First-principles data

CdZn3Se3Te (space group Pmm2), +2.4% uniaxial strain along [010], other dimensions held | HSE | calculated minimum direct band gap 1.643 eV | strain energy 4.186 meV per atom | uniaxial stress (+ tensile, − compressive) 2.109 GPa
Be2Pb2P3Sb (space group C2), on the lattice of Be2Sn2P3Sb | HISS+SOC (remark: doubtful) | calculated minimum direct band gap 0.472 eV
F6 Sn1 Sr1 (space group R-3) | HSE | calculated minimum direct band gap 7.548 eV
Cu1 Ga1 S1 Se1 (space group I212121), on the lattice of CuInSSe | r²SCAN | calculated minimum direct band gap 0.345 eV [expt.: unstrained Cu1 Ga1 S1 Se1 (I-42d): optical gap 1.92 eV (absorption)]